Computed values

LiScTiB₆ (space group P6mm, #183) was studied in r2SCAN, where its net magnetization equals 0.00 μB/atom.
Cu₂ZnBr₄ (space group I4̄2m, #121) was studied in r2SCAN+rVV10, where its pressure derivative of the average refractive index (dn/dP) equals 21.76 10⁻³ per GPa, its maximum stress-optic constant C equals 51 per TPa, its maximum M_2 (longitudinal acoustic mode) equals 29.95 10⁻¹⁵ s³/kg and its largest Brillouin scattering figure of merit n⁷p²/ρv equals 500.3 10⁻⁹ m² s/kg.
B₆As (space group R3̄m, #166) was studied in r2SCAN+rVV10, where its heat of formation equals -0.21 eV atom⁻¹.
claudetite (As₂O₃) was studied in r2SCAN+D4, where its lowest optical phonon frequency at Γ equals 31 cm^-1, its maximum phonon frequency ω_max at Γ (with NAC) equals 858 cm^-1 and its minimum eigenvalue of the static dielectric tensor equals 6.13.
Within HSE06, PbCu₂O₂ (space group C2/c, #15) (temperature: 300) is found to have a lattice thermal conductivity along the most conductive direction at room temperature from the Boltzmann transport equation with HSE06 of 4.38 W m⁻¹ K⁻¹, a direction-averaged LTC in the isotopically pure limit at room temperature (phonon BTE at the HSE06 level) of 3.48 W m⁻¹ K⁻¹, a four-phonon scattering rate normalized to the total rate for heat-carrying phonons at room temperature (BTE at the HSE06 level) of 13.4 %, a mean free path above which phonons carry half of the heat at room temperature (Boltzmann transport, HSE06) of 28.0 nm, a lattice contribution to the a-axis thermal conductivity at room temperature (HSE06 + BTE) of 4.02 W m⁻¹ K⁻¹ and a HSE06-BTE κ_l ∥ b at room temperature of 3.20 W m⁻¹ K⁻¹.
Re₃ON (space group P3̄m1, #164) was studied in the RPA on formation and cohesion (on r2SCAN's orbitals), where its random-phase-approximation (RPA) formation energy equals -0.41 eV atom⁻¹ and its RPA cohesive energy equals 6.58 eV atom⁻¹.
Within HSE06, Al₂WN₄ (space group R3̄, #148) is found to have a computed E_g (direct) of 3.91 eV.
Within r2SCAN, with HSE06's ε∞, BaRu₂O₆ (space group P3̄1m, #162) is found to have a static dielectric constant of 18.1.
RuSbAs (space group P21/c) was studied in HSE06, where its computed E_g (direct) equals 1.11 eV.
Fe₅Al₂Si₆ (space group I4̄, #82) was studied in r2SCAN, where its computed bandgap energy equals 0.41 eV.
Within r2SCAN, IrSbS₃ (space group Pnma, #62) is found to have a B_0 of 56 GPa.
Within HSE06, Ca₂MoO₅ (space group C2, #5) is found to have a heat of formation of -2.61 eV atom⁻¹.